gas-phase ligand-exchange TS for In(CH3)3 + BCl3 → In(CH3)2Cl + BCl2CH3, reaction path with 2S+1 = 1 | ωB97X-D3(BJ) | B-C distance (forming bond) 2.44 Å | B-C Mayer bond order (forming bond) 0.28
the transition state of the gas-phase ligand exchange Ir(CH2CHCH2)(CO)3 + BH3 → IrH(CO)3 + BH2CH2CHCH2, singlet path | ωB97X-D3(BJ) | B-C distance (forming bond) 2.75 Å | B-C Mayer bond order (forming bond) 0.08